Formula & System & Functional & Remark & Maximum ALD window temperature in a 50–400 °C scan [°C] \\
\hline
thermal atomic layer deposition of Ru on Ru(0001) using [RuCl2(CO)3]2, O3 and H2, pulsed in that order & doses: 10 Pa for 2 s then 100 Pa for 10 s then 100 Pa for 10 s, with 5 s purges & a mean-field microkinetic model on optB88-vdW//rev-vdW-DF2 (worse than guessing on published processes) & this model missed its lab check; the model has no sink for the precursor's carbon, so any that stays limits growth; no sign that the precursor is stable & 325 \\